DFT results

zinc-blende ZnS by GW (G₀W₀@LDA) => computed smallest direct gap 3.465 eV [measured: band gap 3.7 eV (zinc blende)]
CaMg2Bi2 in P-3m1, -0.5% biaxial strain in the (0001) plane by PBE+D3(BJ) => CBM effective mass 0.05 mₑ
Co6CrO8 in No. 2 by PBE+U => a-axis lattice constant 6.008 angstrom, b-axis length 6.010 angstrom, lattice parameter c 6.010 angstrom
CsBaI3 in No. 221 by AM05 => volume 57.3 Å3/atom